{"formula": "single layer of NbOI2-type NbOCl2", "case": "at +2% biaxial strain, uniform polarization reversal at fixed lattice", "xc": "DFT-LDA", "remark": "not checked against measurements", "switching barrier [meV per 8-atom cell]": 33.37}